Computed values

We ran r2SCAN+rVV10 on fluorinated bixbyite Y2O3(111), with 3.1 bridging F per nm², after adsorbing 3.1 HF per nm² (1.94 nm² cell) (remark: a rebuilt layer, which a real surface needn't reach) and found that its vacuum-level shift ΔE_vac from the unmodified surface, with the slab-interior potential as reference is -1.10 eV. When initially bare hexagonal La2O3(0001), after replacing 1.7 O per nm² by 2 Cl each (1.20 nm² cell) is calculated with RPBE//r2SCAN+rVV10, the vacuum-level shift ΔE_vac from the unmodified surface, with the slab-interior potential as reference is 1.24 eV. We ran r2SCAN+rVV10 on Cl-exchanged β-Si₃N₄(101̄0) (initially 4.5 NH₂ and 4.5 NH per nm², 3.0 NH₂ per nm² replaced by Cl) (1.32 nm² surface cell) and found that its vacuum-level shift ΔE_vac from the unmodified surface, with the slab-interior potential as reference is 1.08 eV. We ran rev-vdW-DF2//r2SCAN+rVV10 on the hydroxylated monoclinic ZrO₂(001) surface bearing 7.5 bridging OH/nm², after 0.9 OH/nm² were substituted by Cl (1.07 nm² surface cell) and found that its vacuum-level shift ΔE_vac from the unmodified surface, with the slab-interior potential as reference is 0.32 eV. We ran RPBE//r2SCAN+rVV10 on initially bare rutile SnO2(110), after adsorbing 1.6 H per nm² (1.29 nm² cell) (remark: electrons probably enter the slab's conduction band, so it's sensitive to the cell and method; sensitive to the slab's thickness) and found that its vacuum-level shift ΔE_vac from the unmodified surface, with the slab-interior potential as reference is -1.42 eV. We ran r2SCAN+rVV10 on the InP(110) surface carrying 5.4 adsorbed iodine atoms per nm², with no adsorbates beforehand (1.47 nm² surface cell) (remark: a rebuilt layer, which a real surface needn't reach; this method missed its lab check on level shifts) and found that its vacuum-level shift ΔE_vac from the unmodified surface, with the slab-interior potential as reference is 1.03 eV. When H-terminated Ge(110) (one H per top Ge) with 4.4 O per nm² adsorbed (1.36 nm² surface cell) is calculated with HSE06//r2SCAN+rVV10 (remark: r2SCAN+rVV10 missed its lab check on level shifts), the vacuum-level shift ΔE_vac from the unmodified surface, with the slab-interior potential as reference is 0.85 eV. When 3.7 HCl nm⁻² on initially bare 4H-SiC(112̄0) (1.07 nm² surface cell) is calculated with HSE06//r2SCAN+rVV10 (remark: r2SCAN+rVV10 missed its lab check on level shifts), the vacuum-level shift ΔE_vac from the unmodified surface, with the slab-interior potential as reference is 0.32 eV. We ran RPBE//r2SCAN+rVV10 on GaN(101̄0) with one OH on each top Ga and one H on each top N, after 2.0 OH per nm² are replaced by Cl (0.99 nm² surface cell) and found that its vacuum-level shift ΔE_vac from the unmodified surface, with the slab-interior potential as reference is 0.51 eV. We ran rev-vdW-DF2//r2SCAN+rVV10 on the In₀.₅Ga₀.₅As(110) surface carrying 8.2 adsorbed chlorine atoms per nm², with no adsorbates beforehand (1.46 nm² surface cell) (remark: a rebuilt layer, which a real surface needn't reach; r2SCAN+rVV10 missed its lab check on level shifts; the alloy is an ordered stand-in) and found that its vacuum-level shift ΔE_vac from the unmodified surface, with the slab-interior potential as reference is 1.20 eV. We ran RPBE//r2SCAN+rVV10 on a rearranged form of hydroxylated tetragonal SrTiO3(001), SrO-ended, with OH that bridge two Sr and lattice OH, after adsorbing 1.7 HF per nm² (1.21 nm² cell) and found that its vacuum-level shift ΔE_vac from the unmodified surface, with the slab-interior potential as reference is 0.71 eV. We ran HSE06//r2SCAN+rVV10 on F-bearing a-Al₂O₃ + 5.4 HF(ads)/nm² in a rearranged geometry (1.11 nm² surface cell) (remark: a rebuilt layer, which a real surface needn't reach; one patch of a glass that a learned potential made) and found that its vacuum-level shift ΔE_vac from the unmodified surface, with the slab-interior potential as reference is -1.05 eV. We ran rev-vdW-DF2//r2SCAN+rVV10 on AlN(0001), with three F for every four top Al atoms, after adsorbing 2.0 HF per nm² (1.00 nm² cell) (remark: a rebuilt layer, which a real surface needn't reach; the polar slab has an unscreened field) and found that its vacuum-level shift ΔE_vac from the unmodified surface, with the slab-interior potential as reference is 0.08 eV. When diamond(100)-(2×1), with one H on each dimer atom, after replacing 7.9 H per nm² by F (1.01 nm² surface cell) is calculated with r2SCAN+rVV10 (remark: this method missed its lab check on level shifts), the vacuum-level shift ΔE_vac from the unmodified surface, with the slab-interior potential as reference is 2.34 eV. We ran RPBE//r2SCAN+rVV10 on α-quartz SiO2(10-10) with 7.6 vicinal silanols per nm², after replacing 5.3 OH per nm² by Cl (1.31 nm² surface cell) and found that its vacuum-level shift ΔE_vac from the unmodified surface, with the slab-interior potential as reference is 0.19 eV. We ran RPBE//r2SCAN+rVV10 on 8.2 Cl atoms nm⁻² on initially bare Si₀.₅Ge₀.₅(100) with p(2×2) buckled dimers (1.23 nm² surface cell) (remark: a rebuilt layer, which a real surface needn't reach; one random arrangement of the alloy; r2SCAN+rVV10 missed its lab check on level shifts) and found that its vacuum-level shift ΔE_vac from the unmodified surface, with the slab-interior potential as reference is 0.51 eV. We ran r2SCAN+rVV10 on the GaAs(110) surface carrying 1.5 adsorbed fluorine atoms per nm², with no adsorbates beforehand (1.35 nm² surface cell) (remark: a rebuilt layer, which a real surface needn't reach; this method missed its lab check on level shifts) and found that its vacuum-level shift ΔE_vac from the unmodified surface, with the slab-interior potential as reference is 0.27 eV. We ran HSE06//r2SCAN+rVV10 on rearranged fluorinated wurtzite-type ZnO(101̄0) with surface F, after 2-for-1 replacement of oxygen by fluorine (1.5 O replaced per nm²) (1.34 nm² surface cell) (remark: a rebuilt layer, which a real surface needn't reach) and found that its vacuum-level shift ΔE_vac from the unmodified surface, with the slab-interior potential as reference is 0.18 eV. We ran HSE06//r2SCAN+rVV10 on initially bare monoclinic WO3(001), after replacing 3.7 O per nm² by 2 Br each (1.08 nm² cell) and found that its vacuum-level shift ΔE_vac from the unmodified surface, with the slab-interior potential as reference is 0.12 eV. We ran r2SCAN+rVV10 on fluorinated rutile GeO2(110), with 5.6 terminal F and 5.6 bridging F per nm², after adsorbing 3.7 HF per nm² (1.07 nm² cell) (remark: a rebuilt layer, which a real surface needn't reach; sensitive to the slab's thickness) and found that its vacuum-level shift ΔE_vac from the unmodified surface, with the slab-interior potential as reference is -0.33 eV. When F-bearing a-HfO₂ + 5.0 HF(ads)/nm² in a rearranged geometry (1.20 nm² surface cell) is calculated with rev-vdW-DF2//r2SCAN+rVV10 (remark: a rebuilt layer, which a real surface needn't reach; one patch of a glass that a learned potential made), the vacuum-level shift ΔE_vac from the unmodified surface, with the slab-interior potential as reference is -0.31 eV.